Task: estimate the HSE06 ΔSCF on r2SCAN+rVV10 geometries result for an F atom (in C4F6; bonded to C; F-C 1.31 Å; one of 3 alike) of reacted hexafluorobutadiene (turned into C5H3F6 (with CH3 from the slab, on Si)) on TMS-functionalized α-cristobalite SiO2(101) with 2.4 O-TMS and 2.4 OH per nm² (coverage 0.61 per nm²) (remark: not checked against measurements; one of several forms of this termination; other products may be lower).
Answer: core-level F 1s binding-energy shift (relative to F bonded to C in gaseous C4F6, 1.31 Å from its heavy neighbour) -1.75 eV

Task: estimate the CCSD(T)//ωB97X-D3(BJ) result for the gas-phase dissociation Ni(EtCp) → Ni + EtCp (remark: not checked against measurements).
Answer: bond dissociation energy at 0 K 3.21 eV

Q: What does PBE0-D3(BJ) give for the gas-phase reaction InCl2(NEt2) → InCl2(NHEt) + C2H4 (remark: not checked against measurements)?
A: The activation enthalpy at 298 K (one step) is 252.6 kJ/mol and the activation entropy at 298 K and 1 bar (one step) is 3 J/(mol K).

Q: What does transition-state theory on optB88-vdW//r2SCAN+rVV10 give for (cyclopentadienyl)tris(dimethylamido)hafnium adsorbed on a full inhibitor layer of octylphosphonic acid (bound by OctPO3H2 → PC8H18O3* + ½ H2; 5.4 per nm²) on clean tungsten (110) surface (1.48 nm² cell) (remark: not checked against measurements; with estimated vibrations)?
A: The log10 of the rate constant of molecular desorption in s⁻¹ (150 °C) is 10.7 and the log10 of the rate constant of molecular desorption in s⁻¹ (250 °C) is 12.3.